First-principles data

At the one-shot HSE06 on r2SCAN+rVV10 orbitals and geometries level, a free-standing (001) film of 6 cation layers cut from antipolar orthorhombic (Pbca) ZrO2 (indexed on a 10.1 × 5.3 × 5.1 Å cell, with 2 HF taken up on each face per 53 Å² cell) (remark: not checked against measurements) shows a γ<sub>surf</sub> (mean of both faces, relative to the crystal and free HF at 0 K) of 0.08 J/m2, a total energy referenced to the bulk monoclinic (P21/c) crystal and isolated HF molecules at T = 0 K of 76.8 meV per cation and an energy of the uncleaved crystal above the bulk monoclinic phase (space group P21/c) of 54.5 meV per cation.
At the r2SCAN+rVV10 level, an unsupported 5-cation-layer Hf<sub>0.5</sub>Zr<sub>0.5</sub>O<sub>2</sub> (001) slab cleaved from the antipolar Pbca phase (Miller indices referred to a 10.0 × 5.2 × 5.1 Å cell, alternating Hf and Zr planes, clean surface) (remark: not checked against measurements; it may have no barrier to the lower form; only metastable) shows a γ<sub>surf</sub> (mean of both faces) of 2.13 J/m2, an E<sub>rel</sub> (reference: bulk monoclinic P21/c) of 721.0 meV per cation, an E − E<sub>min</sub> (E<sub>min</sub>: lowest energy found for this film) of 75 meV per cation and an abs(E<sub>vac</sub>(top face) − E<sub>vac</sub>(bottom face)) of 0.00 eV.
According to r2SCAN+rVV10, a nonpolar o-phase (Pbcn) HfO<sub>2</sub> (011) film with 8 layers of metal ions and vacuum on both sides (Miller indices referred to a 4.9 × 5.7 × 5.2 Å cell, 3 H<sub>2</sub>O adsorbed per 38 Å² surface cell on each side) (remark: this method missed its lab check) has a γ<sub>surf</sub> (mean of both faces, relative to the crystal and free H2O at 0 K) of -0.12 J/m2 and a ΔE<sub>ads</sub> per H<sub>2</sub>O vs. the bare slab (exothermic if negative) of -1.723 eV.